At the HSE06 level, ReCr5 [P-1] shows a calculated band gap of 0.0 eV.